Computed values

We ran r2SCAN on LaCO in C2/m, monoclinic and found that its La 5d PDOS per atom integrated over occupied states is 1.2, its occupied La 5d band center relative to the valence band maximum is -1.91 eV, its La 4f PDOS per atom integrated over occupied states is 0.2, its occupied La 4f band center relative to the valence band maximum is -1.14 eV, its C 2p PDOS per atom integrated over occupied states is 2.8 and its occupied C 2p band center relative to the valence band maximum is -1.30 eV.
We ran r2SCAN on Ba$_{4}$BiInO$_{8}$ in Cmmm, orthorhombic and found that its In 5s PDOS per atom integrated over occupied states is 0.6, its occupied In 5s band center relative to the valence band maximum is -5.20 eV, its In 5p PDOS per atom integrated over occupied states is 0.7, its occupied In 5p band center relative to the valence band maximum is -2.98 eV, its O 2p PDOS per atom integrated over occupied states is 5.2 and its occupied O 2p band center relative to the valence band maximum is -1.48 eV.